| crystal | space group | functional | V/N [Å³/atom] |
|---|---|---|---|
| HfGe3O8 | No. 38 | PBEsol | 10.4 |